When TaIrSi in Pnma (r2SCAN structure, axes b < a < c) is calculated with r2SCAN + spin-orbit coupling, the average Fermi velocity is 3.13 ×10⁵ m/s. When Nb3SnS6 in P6_322, no. 182 (r2SCAN lattice parameters and atomic positions) is calculated with LAK, the average Fermi velocity is 3.83 ×10⁵ m/s. We ran GGA-PBEsol on Pd16S7 in I-43m, no. 217 (r2SCAN lattice parameters and atomic positions) and found that its average Fermi velocity is 1.91 ×10⁵ m/s. When Ru2CaGe2 in I4/mmm, no. 139 (r2SCAN lattice parameters and atomic positions) is calculated with HSE, the average Fermi velocity is 5.14 ×10⁵ m/s. When SnPt2Y in P6_3/mmc, no. 194 (r2SCAN lattice parameters and atomic positions) is calculated with r2SCAN + spin-orbit coupling, the average Fermi velocity is 6.30 ×10⁵ m/s. When NiYGe in Pnma, no. 62 (r2SCAN-relaxed structure, b < a < c) is calculated with GGA-PBEsol, the average Fermi velocity is 3.91 ×10⁵ m/s. When RuLaSi2 in P2_1/m, no. 11 (r2SCAN-relaxed structure, b < a < c) is calculated with HSE, the average Fermi velocity is 5.98 ×10⁵ m/s. We ran r²SCAN on Heusler SnPd2Sc (r2SCAN lattice parameters and atomic positions) and found that its average Fermi velocity is 5.84 ×10⁵ m/s.